{"compound": "wurtzite aluminium nitride", "space_group": "No. 186", "system": "N on the Al site, total magnetic moment 1 μB for q = -1 and 2 μB for q = -2", "method": "HISS", "remark": "one vibration describes it poorly; such values missed their lab check", "S (q = -1, from the q = -2 geometry)": 18, "effective harmonic phonon energy of the q = -1 potential energy curve in the -1/-2 configuration coordinate diagram [meV]": 80, "effective harmonic phonon energy of the q = -2 potential energy curve in the -1/-2 configuration coordinate diagram [meV]": 36, "FWHM at 0 K of the luminescence from hole capture by a centre of charge -2 [eV]": 0.44}
{"compound": "a single Ru adatom on Ru(0001) with Cu in a quarter of its top layer", "method": "DFT (PBEsol)", "remark": "the same calculation in r2SCAN+rVV10 missed its lab check on metal adatoms; the added element's arrangement is assumed", "adsorption energy relative to the free atom (negative = bound) [eV]": -6.552}
{"compound": "gas-phase ion-pair formation e⁻ + AlHMe → AlMe⁺ + H⁻ + e⁻", "method": "CCSD(T)//ωB97X-D3(BJ)", "remark": "not checked against measurements", "thermochemical reaction threshold ΔE(0 K) [eV]": 9.06}
{"compound": "O monovacancy close to the am-Al2O3/beta-Ga2O3(-201) heterointerface", "system": "distance to interface 2 = 0.7 Å, in a-Al2O3, nearest neighbors 2 × Al, 2 × Ga", "method": "HISS", "remark": "one site in one model; shallow levels aren't counted; a lower structure may be missing", "stable charge with the Fermi level at the VBM of β-Ga2O3 [e]": 2, "stable charge with the Fermi level at the CBM of β-Ga2O3 [e]": 0.00}
{"compound": "a-InGaZnO (In:Ga:Zn = 3:1:1)", "system": "O atom (bonded to 2 In, 1 Ga and 1 Zn at 1.91 to 2.24 Å) (the higher in coupling of 2 such), pristine, quenched model 1", "method": "HSE06 on r²SCAN geometries", "remark": "such values missed their lab check; a learned potential made the glass", "¹⁷O NMR quadrupolar coupling parameter C_Q [MHz]": 2.97}
{"compound": "the gas-phase reaction Al(iBu)3 + H2O → Al(iBu)2(OH) + isobutane", "method": "ωB97M(2)//PBE0-D3(BJ)", "remark": "not checked against measurements; the reactants first form a complex; the barrier from the reactants' complex may be much higher", "enthalpy of activation, ΔH‡, at T = 298 K for a single step, with separated reactants as the zero of enthalpy [kJ mol⁻¹]": -6.2}
{"compound": "a-InGaZnO4 obtained at a quenching rate of 270 K ps⁻¹", "system": "O atom (bonded to 2 In and 1 Ga; 2.19 Å from the defect) at an O vacancy (charge 0; the missing O was bonded to 1 In and 2 Ga; nearest metals Ga at 1.7 Å, In at 2.0 Å, Ga at 2.1 Å, Ga at 3.0 Å and Zn at 3.3 Å)", "method": "r2SCAN meta-GGA", "remark": "not checked against measurements; a learned potential made the glass; with the core hole its sign may differ", "O 1s binding energy shift without final-state effects, relative to the O average in the defect-free film [eV]": -0.18, "O 1s binding energy shift without final-state effects, relative to the same atom in the absence of the defect [eV]": -0.02}
{"compound": "monoclinic ZrO2", "space_group": "P21/c", "system": "vacancy of O, charge +1, spin 1/2, on the O site with 3 Zr at a mean 2.09 Å, about C1 symmetry, nucleus: O with 4 Zr at 2.10 to 2.28 Å, 4.98 Å from the atom with the most spin", "method": "HSE06 hybrid DFT", "isotropic part of the ¹⁷O hyperfine tensor [MHz]": -5.84, "axial component of the ¹⁷O hyperfine tensor, (A∥ − A_iso)/2 [MHz]": -1.24, "N↑ − N↓ in the atom's Voronoi cell [electrons]": 0.008, "site-projected net spin of s character (PAW sphere) [electrons]": 0.001, "PAW-sphere p spin population of the atom [electrons]": 0.005}
{"compound": "Mo(110)-(2×1) with 0.5 ML of O in threefold hollow sites", "system": "C atom (in C6H18N3Ti; bonded to 3 H and N; one of 6 alike) of the adsorbed product of the step Ti(NMe2)4 → Ti(NMe2)3* + NMe2*, adsorbate coverage of 0.89 per nm²", "method": "RPBE ΔSCF on r²SCAN+rVV10 geometries", "remark": "not checked against measurements; the product may have lower forms", "C 1s core-level shift (CLS) from C bonded to 3 H and one N in an isolated TDMAT molecule, referred to the vacuum level by adding the adsorbate-free slab's work function [eV]": -0.52}
{"compound": "clean bixbyite Y2O3(111)", "system": "reaction Y(hfac)2* + Hhfac(g) → Y(hfac)3* + H* (on O) at a top Y atom (originally bonded to 5 O), 1.94 nm² slab cell", "method": "r²SCAN+rVV10", "remark": "not checked against measurements; a state may be metastable", "ΔE of ligand uptake [eV]": -2.69}
{"compound": "V(NMe2)4 adsorbed on α-cristobalite SiO2(101) with 4.9 single silanols per nm²", "system": "molecularly adsorbed at 0.61 per nm²", "method": "r²SCAN+rVV10", "remark": "at best metastable, as a reacted form is lower in r2SCAN+rVV10", "closest H···N hydrogen-bonding contact, surface O-H as donor [Å]": 1.59, "largest change in vanadium-nitrogen bond length on adsorption [Å]": 0.054, "largest change in carbon-nitrogen bond length on adsorption [Å]": 0.017}
{"compound": "a-InGaZnO (In:Ga:Zn = 1:2:1)", "system": "hydroxyl's O at an O vacancy holding two H (charge +2)", "method": "r²SCAN ΔSCF", "remark": "a learned potential made the glass; without the cell's charged background, about 0.2 eV higher per unit of positive charge; some sites include a lasting rearrangement of the glass", "avg. ΔBE(O 1s) (4 sites, vs. mean O BE of the defect-free film) [eV]": 1.39, "O 1s binding energy minus its mean over O atoms in the defect-free film, lowest of 4 sites [eV]": 0.86, "O 1s core-level binding energy shift relative to the O average in the defect-free film (maximum over 4 sites) [eV]": 2.08}
{"compound": "C occupying a single Si vacancy 0.6 Å below the δ-Ni2Si(100) surface with Ni termination", "system": "axes chosen so that b < a < c", "method": "RPBE on rescaled rev-vdW-DF2 geometries", "remark": "the same calculation in rev-vdW-DF2 missed its lab check on pure metals", "ΔE_seg (this site minus the equivalent site at 3.5 Å depth) [eV]": -0.54}
{"compound": "indium monophosphide", "space_group": "No. 186", "system": "slip by 1/3[2-1-10] on the (0001) plane, slip between the widely spaced atomic planes (shuffle)", "method": "r2SCAN meta-GGA", "magnitude of the slip displacement vector [Å]": 4.169}
{"compound": "isolated neutral Co–Cd atom pair", "system": "lowest state found, referenced to the free atoms", "method": "scalar-relativistic MP2", "remark": "not checked against measurements; less sure, as one determinant describes the pair poorly", "energy relative to the separated atoms at R = 1.3 Å [eV]": 40.42, "energy relative to the separated atoms at R = 1.4 Å [eV]": 26.86}
{"compound": "β-gallium sesquioxide", "system": "Rh on the Ga site, 0 charge state, on the gallium site with 6 oxygen neighbors between 1.94 and 2.07 Å", "method": "r2SCAN meta-GGA", "remark": "such values missed their lab check", "initial-state ΔBE(O 1s) w.r.t. perfect crystal (one atom at r = 2.0 Å from defect center, 3rd highest value of 3 site types at this r) [eV]": -0.01, "mean initial-state O 1s binding energy shift from the pristine crystal for 2 atoms at 2.0 Å from the defect centre, 2nd highest in value of 3 inequivalent sets there [eV]": 0.17, "initial-state ΔE_B(O 1s), defective minus perfect crystal, for a single atom 2.0 Å from the defect centre (highest signed value of 3 site types there) [eV]": 0.33, "initial-state contribution to the O 1s XPS binding-energy shift from the pristine crystal, averaged over 2 atoms 2.1 Å from the defect centre [eV]": 0.32, "initial-state O 1s core-level binding energy shift relative to the pristine crystal for an atom 3.4 Å from the defect center [eV]": 0.08}
{"compound": "bare Pt(111)", "system": "one impact of a neutral 4 eV Xe atom, incident at 45° from the normal, on a line that passes 1.40 Å from Pt at the top and 1.12 Å from Pt at the top, slab at 0 K", "method": "r²SCAN molecular dynamics", "remark": "not checked against measurements; one trajectory, not a mean", "number of unhealed bond breaks in the slab": 0.00}
{"compound": "gas-phase insertion pathway from GeCl4 + SiH2 to GeCl3SiH2Cl", "method": "ωB97X-D3(BJ)", "bond length r(Ge–Cl) (reactant 1, reacting bond) [Å]": 2.11, "Mayer bond order (MBO) of the reactive Ge–Cl bond in the first reactant": 1.12, "Hirshfeld partial charge on the Ge atom of the first reactant [e]": 0.42}
{"compound": "non-crystalline Ga-Zn oxide of metal composition Ga:Zn = 1:2", "system": "O atom (bonded to 2 Ga and 1 Zn; 2.66 Å from the defect) at interstitial H (charge -1; as H on metal; nearest metals Ga at 1.6 Å, Zn at 1.8 Å, Zn at 2.8 Å, Ga at 2.9 Å and Ga at 2.9 Å)", "method": "LAK on r²SCAN geometries", "remark": "such values missed their lab check; a learned potential made the glass; usually not the lowest form at this charge", "¹⁷O NMR quadrupolar coupling parameter C_Q [MHz]": 5.33}
{"compound": "two-layer HfS2 with antiparallel alignment and atomic planes ordered AbC AcB from bottom to top", "system": "biaxial strain ε = +2%, site order: bottom to top, uppercase = anion", "method": "r²SCAN+rVV10", "remark": "not checked against measurements", "calculated E_g [eV]": 1.8}
{"compound": "breaking of the Si-N bond by F⁻(aq) in silicon nitride modeled as the cluster Si(OH)3-NH2", "system": "plus 3 explicit H2O, etchant conc. 1 M, proceeding associatively on a path other than the lowest found", "method": "DLPNO-CCSD(T)/CBS//B3LYP-D4 plus ωB97M-V/SMD solvation", "remark": "this method missed its lab check; ωB97M-V's Si-N barriers are far below those from measured etch rates", "maximum Gibbs energy rise from the reactants or any minimum to a later transition state at 25 °C [kJ mol⁻¹]": 67.7}
{"compound": "interstitial N at the coincidence interface of Si-terminated CoSi2(111) with β-Si3N4(0001)", "system": "interfacial solute density of one atom per 0.49 nm², 4:1 surface cells in coincidence at 0°, Si3N4 side strained by -1.2% and -1.2%", "method": "r2SCAN meta-GGA", "remark": "this method missed its lab check; an idealized interface, with no sites tried inside the Si3N4; may not be fully relaxed; the fracture surfaces are metastable", "ΔW_sep per solute atom (Rice-Wang), solute on the CoSi2 fracture surface, negative for embrittlement [eV]": 0.79, "ΔW_sep (solute on the CoSi2 fracture surface) [J/m2]": 0.26}
{"compound": "2H-MoTe2 (P63/mmc) containing 1.6×10²¹ cm⁻³ substitutional P_Te defects (6.25% of Te sites)", "system": "layered bulk crystal, periodic neutral dopants, pristine r2SCAN+rVV10 cell, no SOC", "method": "LAK on r²SCAN+rVV10 geometries", "remark": "not checked against measurements; its carriers are neither clearly free nor bound", "band velocity relative to the undoped band's (corrected for the array's band folding, valence band, at the level that one hole per dopant would reach)": 1.04, "spectral weight kept by the valence band after unfolding, at the nominal E_F for one hole per dopant [%]": 78, "share of the band on P (valence band, at the level that one hole per dopant would reach) [%]": 2.5, "share of the band on the replaced atom before doping (valence band, at the level that one hole per dopant would reach) [%]": 1.1}
{"compound": "H-terminated Si(110) surface, one H atop each top Si atom, after F substitution of 9.6 H nm⁻²", "system": "removal of one surface atom as SiF(g), 1.25 nm² slab cell", "method": "RPBE//r²SCAN+rVV10", "remark": "not checked against measurements; an upper bound", "removal energy of the most easily removed site found, with surface species providing any ligands [eV]": 4.32}